Computed values

r2SCAN meta-GGA run on barylite-2O BaBe2O7Si2 finished: highest lattice vibrational frequency = 1124 cm^-1, zone-center wavenumber ν_LO of the highest longitudinal mode = 1124 cm^-1, arithmetic mean of the phonon frequencies = 525 cm^-1, Debye temp. (from avg. phonon frequency) = 1008 K, maximum phonon gap width Δω_max = 25 cm^-1, zero-point energy = 97.7 meV atom⁻¹
r²SCAN+rVV10 run on PdSiSe3 (space group C2/m) finished: highest lattice vibrational frequency = 467 cm^-1, zone-center wavenumber ν_LO of the highest longitudinal mode = 467 cm^-1, arithmetic mean of the phonon frequencies = 197 cm^-1, Debye temp. (from avg. phonon frequency) = 377 K, maximum phonon gap width Δω_max = 88 cm^-1, zero-point energy = 36.6 meV atom⁻¹